DFT results

Within r²SCAN, La2Pd3AuGe4 [P-4m2] is found to have a spectral reflectance R(λ) at 450 nm of 42 %, a spectral reflectance R(λ) at 550 nm of 49 %, a spectral reflectance R(λ) at 633 nm of 48 % and a spectral reflectance R(λ) at 650 nm of 50 %. Within r²SCAN, Y2MgN [P63/mmc] is found to have a spectral reflectance R(λ) at 450 nm of 44 %, a spectral reflectance R(λ) at 550 nm of 52 %, a spectral reflectance R(λ) at 633 nm of 63 % and a spectral reflectance R(λ) at 650 nm of 64 %. Mg2NiPdAs2 [Ibam] was studied in r²SCAN, where its spectral reflectance R(λ) at 450 nm equals 36 %, its spectral reflectance R(λ) at 550 nm equals 31 %, its spectral reflectance R(λ) at 633 nm equals 21 % and its spectral reflectance R(λ) at 650 nm equals 19 %. Within r²SCAN, Sc2AsS [P63/mmc] is found to have a spectral reflectance R(λ) at 450 nm of 28 %, a spectral reflectance R(λ) at 550 nm of 28 %, a spectral reflectance R(λ) at 633 nm of 27 % and a spectral reflectance R(λ) at 650 nm of 27 %. LiAuSb [F-43m] was studied in r²SCAN, where its spectral reflectance R(λ) at 450 nm equals 14 %, its spectral reflectance R(λ) at 550 nm equals 43 %, its spectral reflectance R(λ) at 633 nm equals 76 % and its spectral reflectance R(λ) at 650 nm equals 78 %. LaCuPF [P4/nmm] was studied in r²SCAN, where its spectral reflectance R(λ) at 450 nm equals 45 %, its spectral reflectance R(λ) at 550 nm equals 39 %, its spectral reflectance R(λ) at 633 nm equals 39 % and its spectral reflectance R(λ) at 650 nm equals 40 %. Y2In3 [Fdd2] was studied in r²SCAN, where its spectral reflectance R(λ) at 450 nm equals 48 %, its spectral reflectance R(λ) at 550 nm equals 51 %, its spectral reflectance R(λ) at 633 nm equals 56 % and its spectral reflectance R(λ) at 650 nm equals 55 %. Sr3Pd4Ge4 [I-43m] was studied in r²SCAN, where its spectral reflectance R(λ) at 450 nm equals 42 %, its spectral reflectance R(λ) at 550 nm equals 54 %, its spectral reflectance R(λ) at 633 nm equals 52 % and its spectral reflectance R(λ) at 650 nm equals 51 %. MnPtAu2 [P4/mmm] was studied in r²SCAN, where its spectral reflectance R(λ) at 450 nm equals 63 %, its spectral reflectance R(λ) at 550 nm equals 62 %, its spectral reflectance R(λ) at 633 nm equals 66 % and its spectral reflectance R(λ) at 650 nm equals 67 %. Zr2Ni2P3 [C2/m] was studied in r²SCAN, where its spectral reflectance R(λ) at 450 nm equals 46 %, its spectral reflectance R(λ) at 550 nm equals 47 %, its spectral reflectance R(λ) at 633 nm equals 48 % and its spectral reflectance R(λ) at 650 nm equals 48 %. YSc3Pd2 [Pmc21] was studied in r²SCAN, where its spectral reflectance R(λ) at 450 nm equals 42 %, its spectral reflectance R(λ) at 550 nm equals 47 %, its spectral reflectance R(λ) at 633 nm equals 54 % and its spectral reflectance R(λ) at 650 nm equals 55 %. Ta2Rh4Zn3 [C2/m] was studied in r²SCAN, where its spectral reflectance R(λ) at 450 nm equals 53 %, its spectral reflectance R(λ) at 550 nm equals 53 %, its spectral reflectance R(λ) at 633 nm equals 54 % and its spectral reflectance R(λ) at 650 nm equals 54 %. NaCl-type yttrium monobismuthide was studied in r²SCAN+rVV10, where its spectral reflectance R(λ) at 450 nm equals 41 %, its spectral reflectance R(λ) at 550 nm equals 41 %, its spectral reflectance R(λ) at 633 nm equals 41 % and its spectral reflectance R(λ) at 650 nm equals 41 %. Ba2PdZn3 [Fmmm] was studied in r²SCAN, where its spectral reflectance R(λ) at 450 nm equals 50 %, its spectral reflectance R(λ) at 550 nm equals 63 %, its spectral reflectance R(λ) at 633 nm equals 67 % and its spectral reflectance R(λ) at 650 nm equals 67 %. Ni5Si2P3 [Pbca] was studied in r²SCAN, where its spectral reflectance R(λ) at 450 nm equals 49 %, its spectral reflectance R(λ) at 550 nm equals 53 %, its spectral reflectance R(λ) at 633 nm equals 55 % and its spectral reflectance R(λ) at 650 nm equals 55 %. Within r²SCAN, RhAl5 [I4/mcm] is found to have a spectral reflectance R(λ) at 450 nm of 55 %, a spectral reflectance R(λ) at 550 nm of 58 %, a spectral reflectance R(λ) at 633 nm of 56 % and a spectral reflectance R(λ) at 650 nm of 56 %.